(101) surface of α-cristobalite SiO2 with 4.9 Q³ silanols per nm², reaction O-H* + B(NMe2)3 → O-B(NMe2)2* + HNMe2 (first ligand exchange), 1.63 nm² surface cell by HSE06-D3(BJ)//r2SCAN+rVV10 => theoretical gap of the thin slab with its surface states (before the step) 7.75 eV, highest occupied level of the slab (before the step, relative to vacuum) -9.19 eV, lowest unoccupied level of the slab (before the step, relative to vacuum) -1.44 eV, theoretical gap of the thin slab with its surface states (at the transition state) 4.76 eV, theoretical gap of the thin slab with its surface states (after the step, with any gaseous product gone) 4.55 eV, highest occupied level of the slab (after the step, with any gaseous product gone, relative to vacuum) -5.64 eV
β-Si3N4(0001) at 6.0 Si-H/nm² plus 6.0 NH/nm², etch step (*N)2(*NH)SiH + H2O(g) → (*N)2(*NH)Si(OH) + H2(g) (H2O replacing H), 1.50 nm² supercell by r2SCAN+rVV10 => theoretical gap of the thin slab with its surface states (before the step) 4.51 eV, theoretical gap of the thin slab with its surface states (at the transition state) 4.54 eV, theoretical gap of the thin slab with its surface states (after the step, with any gaseous product gone) 4.43 eV
Si0.5Ge0.5(100)-p(2×2) buckled-dimer surface, no adsorbates, etch step (*Ge)(*GeBr)(*Si)SiBr → (*Ge)(*Si)SiBr2 + *Ge (Br moving from its neighbour; once the site has reacted with 1 Br2), 1.22 nm² supercell by HSE06-D3(BJ)//r2SCAN+rVV10 (remark: its k-points omit Γ, so the gap may be too wide; one random arrangement of the alloy) => theoretical gap of the thin slab with its surface states (before the step) 1.04 eV, highest occupied level of the slab (before the step, relative to vacuum) -5.82 eV, lowest unoccupied level of the slab (before the step, relative to vacuum) -4.77 eV
Cl-terminated Si(100)-(2×1) (one Cl per dimer atom), etch step (*Si)2(*SiCl)SiCl + HCl(g) → (*Si)(*SiCl)SiCl2 + *SiH (HCl breaking the Si-Si back bond; doped with P; P in place of a subsurface Si, two bonds from the site), 1.18 nm² supercell by HSE06-D3(BJ)//r2SCAN+rVV10 (remark: a state is metallic, and so sensitive to the k-mesh; its electronic state is in doubt; its k-points omit Γ, so the gap may be too wide) => theoretical gap of the thin slab with its surface states (before the step) 0.00 eV
(111) surface of germanium with every outermost atom terminated by a single hydrogen atom, etch step (*Ge)3Ge(NH2) + H2O(g) → (*Ge)2Ge(NH2)(OH) + *GeH (H2O breaking the Ge-Ge back bond), 1.25 nm² supercell by HSE06-D3(BJ)//r2SCAN+rVV10 (remark: its k-points omit Γ, so the gap may be too wide) => theoretical gap of the thin slab with its surface states (before the step) 1.82 eV, highest occupied level of the slab (before the step, relative to vacuum) -4.76 eV, lowest unoccupied level of the slab (before the step, relative to vacuum) -2.95 eV, theoretical gap of the thin slab with its surface states (at the transition state) 1.75 eV, theoretical gap of the thin slab with its surface states (with the products adsorbed) 1.88 eV
clean (-111) face of ZrO2 in the monoclinic phase, etch step ClF3(g) → ClF2 (on 1 O) + F (on 1 Zr) (ClF3 breaking its Cl-F bond), 1.33 nm² supercell by r2SCAN+rVV10 => theoretical gap of the thin slab with its surface states (before the step) 4.16 eV
(NH2 + H)/AlN(10-10) at a coverage of one NH2 on each surface Al and one H on each surface N, reaction N-AlH2(NMe3)* + NH3 → N-AlH(NH2)(NMe3)* + H2 (co-reactant's ligand exchange; following N-H* + AlH3(NMe3) → N-AlH2(NMe3)* + H2; the grafted Al is bonded to one N and two NH2 of the surface), 0.93 nm² surface cell by HSE06-D3(BJ)//r2SCAN+rVV10 => theoretical gap of the thin slab with its surface states (before the step) 4.59 eV, highest occupied level of the slab (before the step, relative to vacuum) -5.28 eV, lowest unoccupied level of the slab (before the step, relative to vacuum) -0.69 eV